With r2SCAN+rVV10//rev-vdW-DF2, we obtain for the reaction Si2Cl6* → SiCl2SiCl3* + Cl* on Si-terminated CoSi2(111) precovered with 1.3 iPr-amd per nm² (1.49 nm² cell, iPr-amd: N,N'-diisopropylacetamidinate) (remark: the same calculation in rev-vdW-DF2 missed its lab check on clean surfaces' barriers; the clean surface's cell may differ in width) a ΔETS relative to the clean surface (gas-phase reference for both) of -0.25 eV.